Computed values

When Ir substituting for Al at the Σ3 (111)[1-10] symmetric tilt grain boundary in CsCl-type IrAl (one antisite atom per 0.62 nm²) is calculated with DFT (PBEsol) (remark: not checked against measurements; the antisite atom relaxes over 1 Å off that site), the energy of the solute at its most stable segregation site minus that on a substitutional site in bulk IrAl is -1.41 eV.